Simulation summary

an O vacancy holding one H in amorphous In-Al-Zn oxide (In:Al:Zn = 3:1:2) (mean over sites) was studied in r2SCAN + transition-state theory (remark: a learned potential made the glass; not checked against measurements; in r2SCAN it would probably ionise first at some sites), where its log10 of the lowest-barrier hop's rate per second (charge +1, H moves among the metals, at 100 °C) equals -4.7, its log10 of the lowest-barrier hop's rate per second (charge +1, H moves among the metals, at 250 °C) equals 0.5 and its log10 of the lowest-barrier hop's rate per second (charge +1, H moves among the metals, at 400 °C) equals 3.4.
monoclinic Hf0.5Zr0.5O2, space group P21/c, with Mg on 6.25% and Nb on 12.5% of cation sites (zero pressure, one Hf13Zr13Nb4Mg2O64 SQS) was studied in HSE (remark: not checked against measurements), where its calculated band gap (counting any defect levels) equals 4.64 eV.
Within HSE, Sc on Hf's site next to Si on Hf's site in HfO2 (space group Pca21) (in its lowest form at each charge) (remark: the pair may not be bound; not checked against measurements) is found to have a transition level above valence band (-2/-3) of 5.27 eV, a pressure coefficient of the transition level's height above the valence band (-2/-3) of 36 meV/GPa and a pressure coefficient of the transition level's depth below the conduction band (-2/-3) of -27 meV/GPa.
Hf on Zr's site next to Ti on Zr's site in monoclinic ZrO2 (space group P21/c) (charge 0, atom: Hf with 7 O at 2.06 to 2.24 Å, part of the defect) was studied in r²SCAN, where its Bader charge of Hf (ground state) equals 2.65 e.
The C-Si pair (C_{O}–Si_{Hf}) in HfZrO4 (space group Pc, monoclinic) (polar o-phase, (001) planes stacked Hf/Zr/Hf/Zr, q = +1, spin state S = 1/2, O site with a first shell of 2 Hf + 1 Zr at d_avg = 2.11 Å, local symmetry ~C1) was studied in r2SCAN on HSE06 geometries, where its net spin on all the C atoms equals 0.75 electrons, its net spin on all the Hf atoms equals 0.01 electrons, its net spin on all the O atoms equals 0.21 electrons, its net spin on all the Si atoms equals 0.03 electrons and its net spin on all the Zr atoms equals 0.01 electrons.
the gas-phase ligand exchange GaH(C2H5)2 + SiH4 → GaH2(C2H5) + SiH3CH2CH3 was studied in r2SCAN-D4//ωB97X-D3(BJ) (remark: not checked against measurements), where its reaction enthalpy at 298 K equals -11.6 kJ/mol.
Within PBEsol ΔSCF on HSE06+D3(BJ) geometries, a Si atom (bonded to 4 O at 1.58 to 1.76 Å; 2.3 Å from the defect's centre; 2.9 Å into the amorphous SiO2 from the interface) at an O vacancy (charge +2; 2.7 Å into the amorphous SiO2 from the interface) in a stack of amorphous SiO2 on monolayer MoS2 (remark: atoms' shifts narrowly missed their lab check; one small model of the interface; atoms move off their sites; not converged with the cell's size; the frozen core made Si's shifts 12% too large in test molecules) is found to have a core-level Si 2p binding-energy shift (relative to the same atom without the defect) of 1.22 eV, an initial-state part of the Si 2p shift (relative to the same atom without the defect) of 1.96 eV and a final-state (screening) part of the Si 2p shift (relative to the same atom without the defect) of -0.74 eV.
aqueous-phase oxidation by H2O2 of the Si-H bond in silicon modeled as a SiH(SiH3)2-H cluster (1 extra explicit H2O, etchant concentration 1 mol/L, multi-step oxidative route) was studied in ωB97M-V/SMD//B3LYP-D4 (remark: this method missed its lab check), where its gas-phase electronic part of the Gibbs energy barrier at 25 °C equals 152.2 kJ/mol, its continuum solvation part of the Gibbs energy barrier at 25 °C equals -40.0 kJ/mol, its zero-point part of the Gibbs energy barrier at 25 °C equals -1.8 kJ/mol, its thermal enthalpy part of the Gibbs energy barrier at 25 °C equals 0.2 kJ/mol and its entropic (-TΔS) part of the Gibbs energy barrier at 25 °C equals 44.0 kJ/mol.
Within r2SCAN+rVV10, an N atom (in C6H19N3OTa; bonded to 2 C and Ta; one of 2 alike) of the adsorbed product of the step O-Ta(NMe2)4* + H2O → O-Ta(NMe2)3(OH)* + HNMe2 (earlier: Ta(NMe2)5 binds at O-H and loses NMe2 as HNMe2) on OH-terminated amorphous InGaZnO4 (6.9 OH nm⁻²) (adsorbed at a surface density of 0.86 × 10¹⁴ per cm²) (remark: one small patch, and a learned potential made the glass; the surface is metastable, as it has a lower form; the product may have lower forms) is found to have a bond length N-C of 1.45 Å, a bond length N-Ta of 2.00 Å and a height above the adsorbate-free surface's top heavy atom of 1.4 Å.
Within r²SCAN, an O atom (neighbours Zn at 1.94 Å (which has 4 O), Zn at 1.98 Å (4 O), In at 2.21 Å (6 O), In at 2.26 Å (5 O); 2.57 Å from the defect) at interstitial H (charge -1; as H on metal; nearest metals Zn at 1.7 Å, In at 2.0 Å, Zn at 2.5 Å, Zn at 3.2 Å and In at 3.3 Å) in amorphous In-Zn-O with In:Zn = 5:1 (remark: such values missed their lab check; a learned potential made the glass; usually not the lowest form at this charge) is found to have a quadrupole coupling C_Q of ¹⁷O of -1.96 MHz and a field-gradient asymmetry η of 0.28.
The Ga-Zn pair (Ga_{As}–Zn_{Ga}) in zinc-blende GaAs (space group F-43m, cubic) (charge 0, spin 1/2, about Cs symmetry, nucleus: Ga with 3 As at 2.42 to 2.47 Å and 1 Ga at 2.50 Å, 2.5 Å from the atom with the most spin, mean of 2 alike) was studied in DD-PBE0 on HSE06 geometries (remark: probably depends on the cell's size; the isotropic part lacks core polarization), where its isotropic ⁶⁹Ga hyperfine coupling a equals 157 MHz and its axial ⁶⁹Ga hyperfine coupling b (A∥ = a + 2b) equals 35.4 MHz.
Within LAK, a Ti vacancy in a stack of amorphous Ta2O5 between TiN(001) electrodes with 5.2 more O per nm² (in the electrode's outer plane at interface 1, at a site bonded to 5 N + 1 O, 8.6×10¹³ per cm²) (remark: one site in one model; only its sign was checked against measurements) is found to have a shift of the electron barrier (positive if the effective work function rises) of 0.00 eV.
Within DD-PBE0 on HSE06 geometries, Mn on B's site in BN (space group F-43m) (charge 0, spin 2, about D2d symmetry, nucleus: B with 4 N at 1.50 to 1.58 Å, 2.63 Å from the atom with the most spin, mean of 4 alike) (remark: the ground state is unsure) is found to have an isotropic ¹¹B hyperfine coupling a of 2.43 MHz, an axial ¹¹B hyperfine coupling b (A∥ = a + 2b) of 1.25 MHz, a quadrupole coupling eQVzz/h of ¹¹B of 0.32 MHz and a net spin on the atom (in its Voronoi cell) of 0.015 electrons.
An O atom (neighbours In at 2.05 Å (which has 5 O), Zn at 2.05 Å (4 O), Zn at 2.06 Å (4 O), In at 2.16 Å (5 O); 2.5 Å from the defect) at an O vacancy (charge +2; the missing O was bonded to 2 In and 2 Zn; nearest metals In at 2.3 Å, In at 2.5 Å, Zn at 2.5 Å, Zn at 2.7 Å and Zn at 2.8 Å) in amorphous oxide with a metal composition of In:Ga:Zn = 5:1:3 was studied in r2SCAN with a full core hole (remark: such values missed their lab check; a learned potential made the glass; includes a lasting rearrangement of the glass), where its shift of the onset of the O K-edge absorption (relative to the same atom without the defect) equals 0.42 eV and its shift of the centroid of the O K-edge absorption (relative to the same atom without the defect) equals -0.25 eV.
Sr on the Sc site (Sr_{Sc}) in monoclinic ScAl7N8 (space group Cm, monoclinic) (atomically ordered alloy) was studied in DD-RSH-CAM (remark: this charge state isn't settled), where its distance from the Sr atom to its nearest neighbour, N (charge -1) equals 2.27 Å and its displacement of the Sr atom from the lattice site (charge -1) equals 0.08 Å.
Within rev-vdW-DF2, the band of the antisymmetric C-H stretch of CH3 bonded to C (12 modes per cell) at the reacting site after the step N-H* + Mo(NtBu)2(NMe2)2 → N-Mo(NtBu)2(NMe2)* + HNMe2 on β-Si3N4(0001) with 6.0 NH2 and 6.0 NH per nm² (1.5 nm² cell) (remark: the product may have lower forms) is found to have a mean length of the stretching bonds of 1.102 Å.